First-principles data

crystal  space group  system  theory  remark  result
Rb₂Ag₂HfS₄  C222  substitutional Sb on the Hf site (SbHf), substitution level 1/4  optB88-vdW  -  calculated HOMO-LUMO gap 0.238 eV
Li₄Ca₂MgSi₂N₆  C2/m  substitutional Bi on the Si site (BiSi), substitution level 1/4  SCAN0  -  calculated HOMO-LUMO gap 2.492 eV; net μ_spin per cell 1 Bohr magnetons; largest local magnetic moment (spin contribution) 0.275 Bohr magnetons
BaIn₂As₂  P2/m  substitutional Se on the As site (SeAs) (site 2 of 4), 6.25% Se-doped  DFT (PBEsol)  -  calculated HOMO-LUMO gap 0.000 eV
chalcopyrite silver aluminium sulfide  -  substitutional Rh on the Ag site (RhAg), substitution level 1/10  DFT (LDA)  -  calculated HOMO-LUMO gap 0.000 eV
TiSi₆C₇  Imm2  substitutional Ge on the C site (GeC) (site 4 of 4), 14.3% Ge-doped  rev-vdW-DF2  -  calculated HOMO-LUMO gap 0.182 eV
chalcostibite copper antimony disulfide  -  substitutional Cr on the Cu site (CrCu), substitution level 1/8  DFT (PBEsol)  doubtful: the moment doesn't fit the electron count, so bands are partly filled on this k-mesh  calculated HOMO-LUMO gap 0.000 eV
In₅Ga₂As₇  Cm  substitutional Ge on the Ga site (GeGa) (site 1 of 2), substitution level 1/6  hybrid DFT (HSE06)  -  calculated HOMO-LUMO gap 0.000 eV
GaAl₃As₃Sb  Amm2  -  DFT (PBEsol)  -  calculated HOMO-LUMO gap 0.105 eV
hexagonal InGaO3  P63/mmc  Ca substituting for In, 1 in 6  DD-PBE0  -  calculated HOMO-LUMO gap 0.000 eV; net μ_spin per cell 1 Bohr magnetons; largest local magnetic moment (spin contribution) 0.080 Bohr magnetons
MgCu2SiSe4  Pmn21  Rh substituting for Si, 1 in 4  r²SCAN0  -  calculated HOMO-LUMO gap 1.466 eV; net μ_spin per cell 1 Bohr magnetons; largest local magnetic moment (spin contribution) 0.533 Bohr magnetons
Zn₃S₂Se  P31m  substitutional Sb on the Zn site (SbZn) (next to 4 S), 16.7% Sb-doped  CAM-B3LYP  -  calculated HOMO-LUMO gap 0.000 eV
chalcopyrite magnesium germanium phosphide  -  substitutional Nb on the Ge site (NbGe), substitution level 1/8  hybrid DFT (HSE06)  -  calculated HOMO-LUMO gap 1.092 eV; net μ_spin per cell 1 Bohr magnetons; largest local magnetic moment (spin contribution) 0.653 Bohr magnetons